Compound, Space group, System, Functional, Remark, Net magnetic moment [μB/atom]
Mg2MnS6Sc2, C2/m, "(110) surface plane, t_film = 15.7 Å", hybrid DFT (HSE06), -, 0.45
LaRuZn, -, "(10-10) film, thickness: approx. 12 Å, indexing: ordered cell, substitution: Pr for outermost La", DFT (PBEsol), doubtful, 0.09
Al2FeMn, -, "(110) film, thickness ~8 Å, Ru replacing the outermost Fe atoms", hybrid DFT (HSE06), -, 1.23
FeNi6Pt2, C2/m, -, r2SCAN+rVV10, -, 0.91
AgNiPt4, P4/mmm, -, DFT (r2SCAN), -, 0.31
Co4NiPt3, Immm, -, DFT (r2SCAN), -, 1.21
Co10MoSi8W, I4/mmm, -, BEEF-vdW, -, 0.26
Ge2MnPdSr, I-4m2, "(100) surface plane, t_film = 6.4 Å", HISS, -, 0.79
FeMn4Ni4Pt, -, "(110) film, thickness: approx. 9 Å, indexing: ordered cell, substitution: Co for outermost Mn", HISS, -, 2.20
O12ReSc6, R-3, -, HISS, -, 0.05
corundum-type O3V2, -, "(10-11) surface plane, t_film = 4.0 Å", BEEF-vdW, -, 0.40
Ga2Mn2Sn, P-3m1, "(0001) surface plane, t_film = 9.9 Å", optPBE-vdW, -, 1.33
GeMn2SiSr, Cmcm, -, AM05, -, 0.79
CrRh2Te4, C2/m, -, hybrid DFT (HSE06), -, 0.58
CoNi3Pt2, P3m1, "(11-20) surface plane, t_film = 5.3 Å", DFT (PBEsol), -, 0.78
Fe4Ni7Pd, P-1, "(001) surface plane, t_film = 12.3 Å", DFT (r2SCAN), -, 1.47
BaCa2RuFe2O9, P3m1, -, hybrid DFT (HSE06), -, 0.80
Hf2Mn3Ge, P63/mmc, "(10-10) surface, 8.5 Å film", DFT (PBEsol), -, 0.50
Co2Ni7, -, "(11-20) film, approx. thickness: 8 Å, orientation: {211} (parent cubic basis), substitution: Cu for outermost Ni", DFT (PBEsol), -, 0.75
FeMnNi3Pt, P4mm, "(110) surface plane, t_film = 5.6 Å", DFT (PBEsol), -, 1.45
CrN5Ti2Zr2, I4/mmm, "(110) surface plane, t_film = 8.7 Å", DFT (r2SCAN), -, 0.31
GeMn2Ta, Fm-3m, "(110) surface plane, t_film = 8.3 Å", r2SCAN+rVV10, -, 1.38
Pd8Ti3V, C2/m, -, hybrid DFT (HSE06), -, 0.14
F4KMn, P2_1/c, -, BEEF-vdW, -, 0.67
Ni5Pd7, -, "(100) film, thickness ~11 Å, Au replacing the outermost Ni atoms", DFT (LDA), -, 0.41
Cr3CsK2Te6, C2/m, -, B3LYP, -, 0.75
YbCr2Si2, I4/mmm, "(100) surface, 5.6 Å film", mBEEF, doubtful; 4f moments left out, 0.55
CoFe3Pt4, P4/mmm, -, DFT (r2SCAN), -, 1.64
Au3Er2RuSn2, P-4m2, -, hybrid DFT (HSE06), -, 0.91
Fe2Ni3Pt5, P4/mmm, "(110) surface plane, t_film = 7.6 Å", DFT (PBEsol), -, 0.95
BaCoF6, R-3m, "(11-20) surface plane, t_film = 10.9 Å", MS0, -, 0.62
FeGeMn, Pmmn, "(010) surface plane, t_film = 7.5 Å", hybrid DFT (HSE06), -, 2.26